scalar-relativistic r²SCAN gives a two-atom system of uncharged Be and B in free space (most stable electronic state found) a highest occupied orbital energy (0.05 Å apart) of -10.74 eV, a highest occupied orbital energy (0.07 Å apart) of -10.52 eV, a highest occupied orbital energy (0.1 Å apart) of -10.03 eV, a highest occupied orbital energy (0.125 Å apart) of -9.65 eV, a highest occupied orbital energy (0.15 Å apart) of -9.36 eV and a highest occupied orbital energy (0.2 Å apart) of -9.09 eV.

HSE06 + Boltzmann transport with a constant relaxation time gives Zr2Zn [I4/mmm] (r2SCAN structure) (remark: the same calculation in r2SCAN missed its lab check on Hall coefficients for a constant mean free path; the lattice has imaginary phonons at 295 K in one or more functionals) an ordinary weak-field Hall coefficient at 295 K (negative if electron-like) (field along a) of -3.96 ×10⁻¹⁰ m³/C, an ordinary weak-field Hall coefficient at 295 K (negative if electron-like) (field along c) of -2.90 ×10⁻¹⁰ m³/C and an ordinary weak-field Hall coefficient at 295 K (negative if electron-like) (averaged over directions) of -3.61 ×10⁻¹⁰ m³/C.

HSE06-D3(BJ)//r²SCAN+rVV10 gives the reaction O-H* + O-BCl2* → (O)2BCl* + HCl (later ligand exchange; following O-H* + BCl3 → O-BCl2* + HCl; the grafted B is bonded to one O and one OH of the surface) on OH-covered a-InGaZnO4 with 6.9 OH nm⁻² (A = 1.16 nm² per surface cell) (remark: r2SCAN+rVV10 missed its lab check on barriers; a higher saddle may lie on the way; no saddle was found; one patch of a glass that a learned potential made) an activation barrier (from the start of the path) of 1.53 eV.

rev-vdW-DF2//r²SCAN+rVV10 gives the etch step *Ru + *Br → RuBr(g) (the Ru is an adatom, and takes Br from the terrace) on Ru(0001) with 1.0 Br per nm² on its terrace (1.01 nm² cell) (remark: not checked against measurements; a structure isn't fully relaxed) an activation barrier of 0.43 eV.

HSE06-D3(BJ)//r²SCAN+rVV10 predicts that the ligand transfer F* + SiCl2(CH3)2 → Cl* + SiFCl(CH3)2, which hands Cl to a top Hf atom (originally bonded to 5 F and 3 O) on fluorinated monoclinic HfO2(-111), with 18.3 F per nm² (1.31 nm² cell) (remark: r2SCAN+rVV10 missed its lab check on barriers; a lower path may exist; includes a rearrangement after desorption; the starting site has a lower form; the surface is metastable, as it has a lower form) has an overall barrier (largest rise from any state to a later one, desorption included) of 1.43 eV.

r2SCAN meta-GGA predicts that Y substituting for Al near the a-Al2O3/a-In3GaZn2O8 interface (at a depth of 0.5 Å in amorphous In3GaZn2O8 from interface 1, 5-fold coordinated by O) (remark: one site in one model; shallow levels aren't counted) has a stable charge across the gap of amorphous In3GaZn2O8 of 0.00 e.

ωB97M-V//r²SCAN+rVV10 gives Si2H6 adsorbed on amorphous Si2N2O surface terminated with 1.7 NH2, 3.4 OH and 3.4 NH groups per nm² (A = 1.18 nm² per cell) (remark: not checked against measurements; one patch of a glass that a learned potential made; the slab has a lower form) a molecular adsorption energy (negative if bound) of -0.55 eV.

B3LYP-D4/C-PCM predicts that aqueous Ge(SiH3)2F-H (before any attack on the bond shown by the dash) has a Ge-H distance (bond to the leaving group) of 1.543 Å.

transition-state theory on optB88-vdW//r²SCAN+rVV10 predicts that MoO2Cl2 adsorbed on a full inhibitor layer of ethanol (bound by EtOH + OH* → C2H5O* + H2O; 3.4 per nm²), less one molecule per cell, on amorphous WO3 with 4.1 OH/nm² (model of the native oxide on W) (1.46 nm² periodic slab, gas held at 10 Pa) (remark: not checked against measurements; one patch of a glass that a learned potential made; with estimated vibrations) has a log10 of the equilibrium fractional coverage by the intact molecule, ignoring reactions (400 °C) of -8.2.

transition-state theory with Eckart tunneling on PW6B95-D3(BJ)//ωB97X-D3(BJ) predicts that the gas-phase ligand-exchange reaction MoOCl4 + Al(CH3)3 → MoO(CH3)Cl3 + Al(CH3)2Cl (remark: not checked against measurements; overstated, as the saddle lies below the reactants) has a log10 of the rate constant in cm³ molecule⁻¹ s⁻¹ (100 °C, high-pressure limit) of -10.2, a log10 of the rate constant in cm³ molecule⁻¹ s⁻¹ (200 °C, high-pressure limit) of -11.2, a log10 of the rate constant in cm³ molecule⁻¹ s⁻¹ (300 °C, high-pressure limit) of -11.9 and a log10 of the rate constant in cm³ molecule⁻¹ s⁻¹ (400 °C, high-pressure limit) of -12.4.

rev-vdW-DF2 predicts that B2 on the mixed aluminum/rhodium-terminated RhAl (110) surface has a net Bader charge on the adsorbate of -0.99 e, a work function change on adsorption (one adsorbate per 1.01 nm²) of 0.05 eV and a highest harmonic wavenumber of the adsorbate of 1020 cm-1.

rev-vdW-DF2 gives the formation of HCO* and H* from CHOH* on the Mo/N-terminated β-Mo2N(001) slab (remark: this method missed its lab check; the program warned about an electronic state) an activation barrier from the adsorbed reactant of 0.62 eV.